Computed values

Bi₂Se₂S (P2/m) by PBE+D3(BJ) => formation energy from the elements -0.41 eV atom⁻¹
Ge2SSe (P21/m), sheet, 1 layer by DFT (PBE) => electron affinity χ 3.32 eV
θ-Al₂O₃ (C2/m), (100)-oriented surface, film thickness 5.8 Å by WC => ionization potential 7.14 eV
AlLiC₂O₆ (R3̄), N on the O site, 1-in-24 replacement by DFT-LDA => net magnetic moment of the simulation cell (spin only) 1 μ_B, largest single-site spin moment (m_max) 0.530 μ_B
Co₃O₄ (Fd3̄m) by MS2 => calculated widest gap in the density of states around EF 1.530 eV, calculated HOMO-LUMO gap 1.530 eV
ScYN₂, film with its surfaces parallel to the (110) planes, ~10 Å slab cut parallel to {100} of the cubic parent structure, with Ga occupying the outermost Y sites by revTPSS => calculated band gap 0.29 eV
Mg2ZnO3 (Immm), (001) surface, 4.5 Å film by DFT (PBE) => mean distance to the closest neighbouring atom 2.098 angstrom, slab thickness d between the centres of the outermost atoms 3.019 angstrom, smallest interatomic separation 2.056 angstrom
Pb₃Sn₂Ge₅ (C2) by MACE-MPA-0 (machine-learned potential) => formation energy from the elements 0.16 eV atom⁻¹